Calculated properties

Task: estimate the PBEsol result for Sc6BiSb3Te2 in C2 (remark: doubtful: it relaxed to a cell whose proportions differ from the given one's by over 8%).
Answer: formation energy -1.04 eV per atom

Q: What does DSH give for Tl3SO4F in P-43m?
A: The calculated band gap is 4.67 eV.

Q: What does HSE06 give for WMoSn in I4/mmm?
A: The calculated band gap is 0.00 eV.

Q: What does r2SCAN give for rhombohedral Al4C3 in R-3m (+2.25% shear strain between [1-100] and [0001])?
A: The energy relative to the unstrained cell is 2.114 meV/atom and the shear stress is 2.637 GPa.

Q: What does HSE06 give for CdLaYAl in F-43m?
A: The lowest optical phonon at the zone centre (negative if imaginary) is 103.2 cm⁻¹.

Task: estimate the PBEsol result for LiGeP in R3m (remark: doubtful: the gap is so narrow that the bands may be inverted).
Answer: mean electron effective mass 0.29 electron masses

Task: estimate the r2SCAN result for InGaAl3P5 in R3m (remark: without LO-TO splitting).
Answer: highest zone-center phonon frequency 470 cm⁻¹

Task: estimate the GAM result for Cs2Pb2O3 in R-3m.
Answer: lowest optical phonon at the zone centre (negative if imaginary) -55.87 cm⁻¹

Task: estimate the LDA result for BaSr2Ga3 in P-1 (remark: doubtful: it includes the strain energy of another functional's geometry).
Answer: formation energy -0.39 eV per atom

Task: estimate the PET-OMat-S (machine-learned potential) result for In2Ga4P3Sb3 in P3m1.
Answer: bulk modulus 49 GPa

Q: What does HISS give for AgSbF6 in R-3 (at 6 GPa)?
A: The calculated smallest direct gap is 4.975 eV.

Q: What does r2SCAN give for ScTiAl4 in F-43m?
A: The formation energy is -0.46 eV per atom.

In experiments on Si0.5Ge0.5 (alloy, amorphous), the optical gap is 1.45 eV (film, hydrogenated a-Si,Ge:H, about 50 at.% Ge, glow discharge, Tauc plot).
Q: What does M05-2X give for SiGe in P3m1 (+1.5% biaxial strain in the (0001) plane)?
A: The calculated band gap is 2.57 eV.

Task: estimate the r2SCAN result for Mg3Rh2Ni in Cmmm.
Answer: lattice constant a 4.303 Å, lattice constant b 12.92 Å, lattice constant c 3.111 Å, density 6.479 g/cm³ and mean distance to the nearest neighbour 2.638 Å

Q: What does LDA (VWN) give for Sr2STe in P4/mmm (on the lattice of Ba2STe)?
A: The calculated band gap is 2.09 eV.

Q: What does r2SCAN give for YCuOSe in P4/nmm (at 2.5 GPa)?
A: The change in volume is -2.627 %.

Q: What does r2SCAN+D3(BJ) give for Ti2HfNbRu4 in P4/mmm?
A: The formation energy is -0.69 eV per atom.

Q: What does PBEsol+DMFT give for Fe2CoPtNi2 in P4mm (-2.4% biaxial strain in the (110) plane)?
A: The largest lasting moment of a d shell in the paramagnet is 2.454 μB and the largest instantaneous moment of a d shell is 2.718 μB.

Q: What does PBE0-1/3 give for MgOF in C2/m?
A: The calculated smallest direct gap is 8.411 eV.

Task: estimate the MACE-MPA-0 (machine-learned potential) result for CdHg5Se2Te4 in Cm.
Answer: volume 34.9 Å³ per atom

Task: estimate the PET-OMat-S (machine-learned potential) result for MgPd2Sn in Fm-3m (remark: without LO-TO splitting).
Answer: highest zone-center phonon frequency 230 cm⁻¹

Q: What does HSE06 give for Cd2Mg3STe4 in R3m?
A: The calculated smallest direct gap is 1.597 eV.

Q: What does PET-OMat-S (machine-learned potential) give for MnPt5 in Cmmm (-2% biaxial strain in the (010) plane) (remark: without LO-TO splitting)?
A: The highest zone-center phonon frequency is 208 cm⁻¹.

Task: estimate the rVV10 result for TaNbAl in I4mm.
Answer: formation energy -0.14 eV per atom

Q: What does HSE06 give for ScRhNiIn in F-43m?
A: The calculated band gap is 0.00 eV.

Task: estimate the EAM (force field) result for TiAu3 in Fmmm (remark: doubtful: it relaxed to a cell whose proportions differ from the given one's by over 8%).
Answer: volume 17.5 Å³ per atom

Q: What does r2SCAN give for Y3MgPt4Sb4 in P-43m?
A: The density of states within about 0.4 eV of the Fermi level is 0.275 states/eV per atom, the shear modulus (Hill average) is 47.83 GPa, the Young's modulus (Hill average) is 124.6 GPa, the highest zone-centre vibration of the computed cell is 222.6 cm⁻¹, the energy of mixing from MgPtSb and YPtSb in the F-43m structure is 27.43 meV/atom and the Poisson's ratio (Hill average) is 0.303.

Q: What does PET-OMat-S (machine-learned potential) give for WPtAg in P4/nmm (-1.2% biaxial strain in the (001) plane)?
A: The volume is 16.1 Å³ per atom.

Task: estimate the MS-PBEl result for Ni3PdTl8 in Pm-3m (remark: doubtful).
Answer: density of states within about 0.4 eV of the Fermi level 0.533 states/eV per atom

Q: What does HSE06 give for CaAuLi in Imm2 (on the lattice of CaAuAg)?
A: The lowest optical phonon at the zone centre (negative if imaginary) is 49.15 cm⁻¹.

Task: estimate the LDA result for SnTiS2Se2 in P3m1 (at 4 GPa).
Answer: volume 19.9 Å³ per atom

Q: What does MACE-MPA-0 (machine-learned potential) give for RbBiO2 in C2/c?
A: The volume is 23.3 Å³ per atom.